At the SevenNet-0 (machine-learned potential) level, Ta3HfO8 (Pmmm, No. 47) shows a volume per atom of 12.2 Å^3/atom.
At the GGA-PBEsol level, LaY2B6 (R-3m, No. 166) shows a volume per atom of 12.5 Å^3/atom.